DD-PBE0 on HSE06 geometries predicts that the O-Zr pair (Oᵢ–Zr_Hf) in monoclinic HfO₂ (P2₁/c) (charge -1, spin 1/2, about C1 symmetry, nucleus: O with 3 Hf at 2.05 to 2.10 Å, 4.44 Å from the atom with the most spin) (remark: this charge is never the stable one) has a ¹⁷O A_iso of -5.01 MHz, a ¹⁷O anisotropic HFCC A_aniso (A∥ = A_iso + 2A_aniso) of -3.11 MHz, a C_Q(¹⁷O) of -0.81 MHz and a Voronoi spin population of the atom of 0.017 electrons.